Computed values

We ran r²SCAN+rVV10 on a SnS-type SnGeSeTe monolayer with Ge and Te on top and Sn and Se on the bottom (relaxed from a polar start) (remark: not checked against measurements) and found that its shortest Sn-Se distance (Sn with 5 neighbors) is 2.81 Å, its longest Sn-Se distance (Sn with 5 neighbors) is 3.34 Å, its Sn-Te distance (Sn with 5 neighbors) is 2.90 Å, its Ge-Se distance (Ge with 5 neighbors) is 2.51 Å, its shortest Ge-Te distance (Ge with 5 neighbors) is 2.83 Å and its longest Ge-Te distance (Ge with 5 neighbors) is 3.34 Å.